DFT results

FePt5 in C2/m / r²SCAN / magnetic moment 0.85 Bohr magnetons per atom
Sr2MnHfO6 in C2/m / r2SCAN+U shifted to the HSE06 gap / direct absorption onset at α = 1 μm⁻¹ 3.82 eV / calculated absorption onset relative to the band gap 0.34 eV / direct absorption onset at α = 10 μm⁻¹ 3.95 eV / α_dir(589 nm) 0.00 per μm / theoretical maximum power conversion efficiency of a 0.5 μm thick solar cell from direct absorption 0.4 %
YZnGa in P63mc / r²SCAN / volume per atom 19.9 Å^3/atom
Ba3SrGe2O8 in P-3m1 / r²SCAN / basal-plane hole effective mass 11 m0 / hole eff. mass (c direction) 3.1 m0